formula  symmetry  method  energy separation ΔE to the next valence band [eV]
CH6N2  P21/c  r2SCAN+rVV10  0.00